Computed values

Compound & Space group & System & Method & Electron affinity [eV] \\
\hline
vivianite (Fe$_3$(PO$_4$)$_2$·8H$_2$O) & - & (010) slab, 2 H termination above 2 O and 2 H, from the bulk band edges & HSE06 & 0.60 \\
Ag2In2Se3S & C2 & (110) surface, ending in S over In, from the bulk band edges & HSE06 & 5.05 \\